Simulation summary

Crystal  Space group  Method  Remark  Result
AgCuZnPbTe4  I-4  PET-MAD-S 1.6 (machine-learned potential)  metallic, and in good metals electrons carry most of the heat; the lattice part leaves out scattering by electrons, so may be too high  lowest zone-center optical phonon frequency (negative if imaginary) 43.99 cm⁻¹; Tr(κL)/3 at 300 K 3.363 W/(m·K); κL perpendicular to c at 300 K 3.457 W/(m·K); κph ∥ c at 300 K 3.175 W/(m·K); isotropic average of the lattice thermal conductivity tensor at 300 K in the absence of isotopic disorder 3.385 W/(m·K)
Hf2InS  R3m  SOGGA11  -  near-Fermi-level density of states (DOS, window half-width ≈ 0.2 eV) 0.485 states/eV per atom; mean Fermi velocity ⟨vF⟩ 4.466 10⁵ m/s